Q: What does WC give for the (11-20) surface of Hg3S2Se [P3m1] (6.3 Å film) (remark: doubtful: it includes the strain energy of another functional's geometry)?
A: The specific surface energy is 0.34 J m-2.

Task: estimate the r2SCAN result for a (110) slab of tetragonal Sn2GaSb [I-42d] (film thickness 11.2 Å).
Answer: specific surface energy 0.63 J m-2

Q: What does LDA give for a (010) slab of monoclinic Ga6P2As3Sb [Cm] (film thickness 6.0 Å) (remark: doubtful: it includes the strain energy of another functional's geometry)?
A: The specific surface energy is 0.79 J m-2.

Task: estimate the MACE-MPA-0 (machine-learned potential) result for a (100) slab of monoclinic SnPt5 [C2/m] (film thickness 8.3 Å).
Answer: specific surface energy 1.59 J m-2

Q: What does r2SCAN give for the (10-10) surface of Sr2MgS3 [P-3m1] (14.0 Å film)?
A: The specific surface energy is 0.93 J m-2.

Q: What does r2SCAN give for a (001) slab of orthorhombic CuCaO2 [Cmcm] (film thickness 3.8 Å)?
A: The specific surface energy is 1.13 J m-2.

Q: What does HSE06 give for a (10-10) slab of rhombohedral Au4MgCa2Sr [R-3m] (film thickness 4.3 Å) (remark: doubtful: it includes the strain energy of another functional's geometry)?
A: The specific surface energy is 0.65 J m-2.

Task: estimate the TM result for a (11-20) slab of trigonal MoTaSi2C4 [P3m1] (film thickness 7.8 Å) (remark: doubtful: it includes the strain energy of another functional's geometry).
Answer: specific surface energy 2.29 J m-2

Task: estimate the r2SCAN result for a (100) slab of tetragonal Zn3Hg2S4Se [I-4m2] (film thickness 7.9 Å).
Answer: specific surface energy 0.37 J m-2

Task: estimate the r2SCAN result for a (100) slab of tetragonal Cu2Nb [I4/mmm] (film thickness 6.8 Å).
Answer: specific surface energy 2.26 J m-2

Task: estimate the HSE06 result for a (110) slab of monoclinic ordered Ba0.5Sr1.5Cu [C2/m] (film thickness 4.2 Å) (remark: doubtful: it includes the strain energy of another functional's geometry).
Answer: specific surface energy 0.46 J m-2

Q: What does r2SCAN+SOC give for a (010) slab of monoclinic In5P2As2Sb [Cm] (film thickness 6.5 Å) (remark: doubtful: it includes the strain energy of another functional's geometry)?
A: The specific surface energy is 0.61 J m-2.

Task: estimate the mBEEF result for the (100) surface of InAlTe3 [P21/c] (12.4 Å film) (remark: doubtful: it includes the strain energy of another functional's geometry).
Answer: specific surface energy 0.09 J m-2

Task: estimate the HSE06 result for a (11-20) slab of rhombohedral ordered In0.5Ga0.5As [R-3m] (film thickness 9.6 Å) (remark: doubtful: it includes the strain energy of another functional's geometry).
Answer: specific surface energy 0.21 J m-2

Task: estimate the MACE-MPA-0 (machine-learned potential) result for a (010) slab of monoclinic AgSr5O6 [C2/m] (film thickness 10.5 Å).
Answer: specific surface energy 1.13 J m-2

Q: What does optPBE-vdW give for a (0001) slab of trigonal SnGa2Mn2 [P-3m1] (film thickness 9.9 Å) (remark: doubtful)?
A: The specific surface energy is 1.38 J m-2.

Q: What does r2SCAN+SOC give for a (100) slab of orthorhombic Pd3PtMg2 [Cmmm] (film thickness 8.0 Å) (remark: doubtful: it includes the strain energy of another functional's geometry)?
A: The specific surface energy is 1.59 J m-2.

Q: What does r2SCAN give for the (110) surface of ZrRhAs [F-43m] (10.7 Å film)?
A: The specific surface energy is 1.80 J m-2.

Task: estimate the MS-B86bl result for a (100) slab of orthorhombic PbO2 [Pnma] (film thickness 8.1 Å) (remark: doubtful: it includes the strain energy of another functional's geometry).
Answer: specific surface energy 0.36 J m-2

Task: estimate the r2SCAN result for a (100) slab of monoclinic KRbSb2S4 [C2] (film thickness 19.0 Å).
Answer: specific surface energy 0.26 J m-2

Task: estimate the PET-OMat-S (machine-learned potential) result for a (010) slab of orthorhombic NiIrY2 [Amm2] (film thickness 3.9 Å).
Answer: specific surface energy 1.09 J m-2

Task: estimate the HISS result for a (110) slab of tetragonal PdPt4Fe [P4/mmm] (film thickness 3.9 Å) (remark: doubtful: it includes the strain energy of another functional's geometry).
Answer: specific surface energy 2.04 J m-2

Q: What does MACE-MPA-0 (machine-learned potential) give for the (100) surface of ZrCo2As2 [P4/nmm] (7.9 Å film)?
A: The specific surface energy is 1.00 J m-2.

Q: What does r2SCAN+SOC give for a (001) slab of monoclinic Cu2Au4Ba3 [C2/m] (film thickness 8.7 Å) (remark: doubtful: it includes the strain energy of another functional's geometry)?
A: The specific surface energy is 0.53 J m-2.

Task: estimate the HSEsol result for a (101) slab of tetragonal Mo4W5 [I4/mmm] (film thickness 11.9 Å) (remark: doubtful: it includes the strain energy of another functional's geometry).
Answer: specific surface energy 4.21 J m-2

Q: What does HSE06 give for the (010) surface of NaPSe3 [C2/m] (11.5 Å film)?
A: The specific surface energy is 0.17 J m-2.

Task: estimate the MACE-MPA-0 (machine-learned potential) result for a (100) slab of tetragonal SnNb8 [I4/mmm] (film thickness 9.8 Å).
Answer: specific surface energy 2.28 J m-2

Q: What does HISS give for a (001) slab of orthorhombic CrScO3 [Pnma] (film thickness 5.0 Å) (remark: not the ground state; doubtful: it includes the strain energy of another functional's geometry)?
A: The specific surface energy is 1.92 J m-2.

Task: estimate the HSE06 result for a (11-20) slab of trigonal TiLi2N2 [P-3m1] (film thickness 4.6 Å).
Answer: specific surface energy 2.10 J m-2

Q: What does LDA give for a (010) slab of monoclinic NiMoB2 [P2_1/m] (film thickness 6.0 Å) (remark: doubtful: it includes the strain energy of another functional's geometry)?
A: The specific surface energy is 3.74 J m-2.

Task: estimate the LDA result for a (11-20) slab of rhombohedral Sn6Cu5Co [R-3] (film thickness 10.6 Å) (remark: doubtful: it includes the strain energy of another functional's geometry).
Answer: specific surface energy 1.14 J m-2

Task: estimate the PBEsol result for a (010) slab of monoclinic IrSb2 [P2_1/c] (film thickness 6.6 Å).
Answer: specific surface energy 1.21 J m-2